Computed values

Compound & Symmetry & System & Functional & Remark & Volume [A^3/atom] \\
\hline
manganese copper germanide (Mn2Cu3Ge) & P63/mmc, no. 194 & - & OFR2 & not the ground state & 13.1 \\
CuAlTe2 & I-42d & +0.8% uniaxial strain along [100] & GGA-PBEsol & - & 27.0 \\